First-principles data

amorphous SiO2 film surface with an areal OH density of 4.1/nm², tetrakis(dimethylamido)hafnium adsorbed on a full inhibitor layer of 1,3-dimethylimidazol-2-ylidene (bound by IMe + H* → C5H9N2*; 0.7 per nm²), 1.45 nm² supercell
functional: HSE06-D3(BJ)//r2SCAN+rVV10
remark: not checked against measurements; includes a rearrangement of the surface; one patch of a glass that a learned potential made; the slab has a lower form
molecular adsorption energy (negative if bound): -1.32 eV

bare (0001) face of ruthenium, (benzene)(1,3-cyclohexadiene)ruthenium adsorbed on a full inhibitor layer of butanethiol (bound by BuSH → C4H9S* + ½ H2; 5.7 per nm²), 1.57 nm² supercell
functional: optB88-vdW//r2SCAN+rVV10
remark: not checked against measurements
molecular adsorption energy (negative if bound): -0.69 eV

bare (110) face of tungsten, Mo(CO)6 adsorbed on a full inhibitor layer of butylamine (bound by BuNH2 → C4H10N* + ½ H2; 6.1 per nm²), less one molecule per cell,, 1.48 nm² supercell
functional: rev-vdW-DF2//r2SCAN+rVV10
remark: not checked against measurements; it binds more strongly between the inhibitors
molecular adsorption energy (negative if bound): -0.35 eV

bare TiN(100), bis(ethylcyclopentadienyl)ruthenium adsorbed on a full inhibitor layer of hexanethiol (bound by HexSH → C6H13S* + ½ H2; 5.6 per nm²), 1.78 nm² cell
functional: rev-vdW-DF2//r2SCAN+rVV10
remark: not checked against measurements; its electronic state is in doubt
molecular adsorption energy (negative if bound): -0.43 eV

amorphous Si3N4 with 4.3 NH2 and 4.3 NH per nm², (ethylcyclopentadienyl)(pyrrolyl)ruthenium adsorbed on a full inhibitor layer of acetic acid (bound by AcOH + NH2* → C2H3O2* + NH3; 4.3 per nm²), less one molecule per cell,, 1.16 nm² cell
functional: r2SCAN+rVV10
remark: not checked against measurements; one patch of a glass that a learned potential made; the slab has a lower form
molecular adsorption energy (negative if bound): -1.05 eV